Computed values

Task: estimate the result of a mean-field microkinetic model on RPBE//rev-vdW-DF2 (worse than guessing on published processes) for Ni2Al3 deposition on Al-terminated Ni2Al3(10-11) by thermal ALD with alternating exposures to first (η⁵-C5H5)Ni(η³-C3H5) and then Al(CH3)3 (doses: 10 Pa for 2 s then 100 Pa for 10 s, with 5 s purges) (remark: this model missed its lab check; growth from the precursor alone may be false; the model has no sink for the precursor's carbon, so any that stays limits growth; no growth of Ni2Al3, with solid C favoured; that may be false, as this functional puts deposition too far uphill; the co-reactant alone keeps depositing its own metal).
Answer: net Al growth per cycle (300 °C) 0.36 atoms/nm² and net Ni growth per cycle (300 °C) 0.00 atoms/nm²

Q: What does a mean-field microkinetic model on RPBE//rev-vdW-DF2 (worse than guessing on published processes) give for an AB-type thermal ALD process for NiAl on Al-terminated NiAl(100) (A = Ni(iPr-dad)2, B = Al(CH3)3) (doses: 10 Pa for 2 s then 100 Pa for 10 s, with 5 s purges, iPr-dad: 1,4-diisopropyl-1,4-diazabutadiene) (remark: this model missed its lab check; the model has no sink for the precursor's carbon, so any that stays limits growth; no growth of NiAl, with solid C favoured; that may be false, as this functional puts deposition too far uphill; the co-reactant alone keeps depositing its own metal)?
A: The net Al growth per cycle (300 °C) is 0.32 atoms/nm² and the net Ni growth per cycle (300 °C) is 0.00 atoms/nm².

Task: estimate the result of a mean-field microkinetic model on r2SCAN+rVV10//rev-vdW-DF2 (worse than guessing on published processes) for thermal ALD of CuAl on Al/Cu-terminated η2-CuAl(001) (axes b < c < a) from Cu(P(CH3)3)Cp, then AlCl3, then H2 (doses: 10 Pa for 2 s then 100 Pa for 10 s then 100 Pa for 10 s, with 5 s purges) (remark: this model missed its lab check; the precursor already loosens a ligand as it lands; the model has no sink for the precursor's carbon, so any that stays limits growth; saturation is unsure, as dense layers rebuild the surface; self-limited growth, off the film's composition).
Answer: net Al growth per cycle (100 °C) -0.0055 atoms/nm² and net Cu growth per cycle (100 °C) 0.23 atoms/nm²

Task: estimate the result of a mean-field microkinetic model on r2SCAN+rVV10//rev-vdW-DF2 (worse than guessing on published processes) for thermal ALD of RuAl on Al/Ru-terminated RuAl(110) from Ru(acac)2(CO)2, then Al(CH3CH(CH2)CH3)3 (doses: 10 Pa for 2 s then 100 Pa for 10 s, with 5 s purges, acac: acetylacetonate) (remark: this model missed its lab check; the model has no sink for the precursor's carbon, so any that stays limits growth; the slab's lower magnetic state isn't used; no growth of RuAl, with solid Al2O3 favoured; that may be false, as this functional puts deposition too far uphill; not yet steady).
Answer: net Al growth per cycle (100 °C) 0.33 atoms/nm² and net Ru growth per cycle (100 °C) 0.00 atoms/nm²

Task: estimate the result of a mean-field microkinetic model on r2SCAN+rVV10//rev-vdW-DF2 (worse than guessing on published processes) for thermal ALD of CuAl2 on Al/Cu-terminated θ-CuAl2(101) from Cu(hfac)(vtms), then Al(CH3)3 (doses: 10 Pa for 2 s then 100 Pa for 10 s, with 5 s purges, hfac: hexafluoroacetylacetonate, vtms: vinyltrimethylsilane, SiC5H12) (remark: this model missed its lab check; the precursor already loosens a ligand as it lands; the model has no sink for the precursor's carbon, so any that stays limits growth; saturation is unsure, as dense layers rebuild the surface; no growth of CuAl2, with solid AlF3 favoured; that may be false, as this functional puts deposition too far uphill).
Answer: net Al growth per cycle (100 °C) 0.00 atoms/nm² and net Cu growth per cycle (100 °C) 0.00 atoms/nm²